Calculated properties

amorphous InZnO_x (In/Zn = 2/1), O atom (of a hydroxyl; neighbours Zn at 2.05 Å (which has 5 O), In at 2.20 Å (6 O); H at 0.969 Å; 0.97 Å from the defect) at interstitial H (charge +1; as a hydroxyl; nearest metals Zn at 2.4 Å, In at 2.6 Å, In at 2.8 Å, In at 2.8 Å and In at 3.4 Å), 1 eV line broadening, absolute energy scale set by the measured peak of ZnO by LAK with a full core hole on r2SCAN geometries (remark: not checked against measurements; a learned potential made the glass; includes a lasting rearrangement of the glass) → X-ray absorption cross-section σ at O K-edge peak 1 of 2 1.03 Mb, σ_peak (O K-edge, 2nd of 2 peaks) 0.95 Mb
amorphous HfO2 surface with OH at an areal density of 6.7 nm⁻², N atom (in C9H17N2Zr; bonded to 2 C and Zr) of the adsorbed product of the step O-H* + ZrCp(NMe2)3 → O-Zr(C5H5)(NMe2)2* + HNMe2, coverage = 0.84/nm2 by r2SCAN on r2SCAN+rVV10 geometries (remark: one small patch, and a learned potential made the glass; the product may have lower forms) → ground-state QTAIM charge of N -1.27 e, final-state Bader charge of N, including the core-hole charge -1.20 e, increase in the adsorbate's Bader electron population with the core hole (an overestimate of the charge transfer) 0.18
monoclinic Ga2O3, vacant Ga site adjacent to Hf replacing Ga, at Ga sites with 4 O neighbors (average 1.84 Å) and 4 O neighbors (average 1.84 Å), spin moment 1 μB in the -1 charge state and 0 μB in the -2 charge state, with the -2 charge state in a metastable structure by r2SCAN (remark: it has rearranged away from the named sites; one charge is never the lowest (negative U); the host also self-traps holes; such energies were too low in their lab check) → photon energy of vertical emission on hole capture at charge -2, if radiative 0.63 eV, vertical excitation energy from the VBM to the defect level, initial charge state -1 2.53 eV
NbC (Fm-3m), O trapped at a vacancy of Nb, O adjacent to 5 Nb, host C shifted off the regular sites, incl. vacancy formation, μ_O from O2(g), μ_Nb from pure Nb by RPBE on rescaled r2SCAN geometries (remark: not checked against measurements; the defect's cell may have distorted, which slightly raises its energy) → solution energy E_sol excluding zero-point energy 2.40 eV, solution energy E_sol with r²SCAN ZPE 2.41 eV
amorphous GaZnO_x (Ga/Zn = 1/2), Ga atom (bonded to 4 O; 3.45 Å from the defect) at interstitial H (charge +1; as a hydroxyl; nearest metals Ga at 2.5 Å, Zn at 2.5 Å, Zn at 2.8 Å, Ga at 3.0 Å and Zn at 3.3 Å) by r2SCAN (remark: such values missed their lab check; a learned potential made the glass; includes a lasting rearrangement of the glass) → C_Q(⁷¹Ga) 18.3 MHz, electric-field-gradient (EFG) asymmetry η 0.48
fluorinated α-Al2O3(0001), with 10.2 F per nm², reaction Al(SCH3)2* + F* + CH3SH(g) → Al(SCH3)3* + HF(g) at a top Al atom (originally bonded to 3 F and 3 O), in a rebuilt form of the surface, 1.37 nm² cell by r2SCAN+rVV10 (remark: not checked against measurements; a state may be metastable; the surface has many rebuilt forms, and lower ones may exist) → ΔE_uptake of the ligand 0.69 eV
gas-phase conversion of SiHCl3 to SiCl3OC(CH3)(O) via protonolysis by CH3C(O)OH with release of H2 by ωB97X-D3(BJ) → entropy change from separated reactants to the transition state on the singlet potential energy surface at 298 K and 1 bar -172.0 J/(mol K), ZPE contribution to ΔH‡ relative to the separated reactants on the singlet surface -5.5 kJ mol⁻¹
quartz (SiO2) (P3_221), Hf replacing Si adjacent to Hf replacing Si, charge -1, spin 1/2, about C1 symmetry, nucleus: Si with 4 O at 1.58 to 1.63 Å, 5.15 Å from the atom with the most spin by HSE06 (remark: the isotropic part lacks core polarization) → ²⁹Si HFC Axx (principal value of smallest magnitude) -10.2 MHz, middle principal silicon-29 HFC value by magnitude -10.3 MHz, silicon-29 hyperfine interaction along the principal axis of strongest coupling -12.6 MHz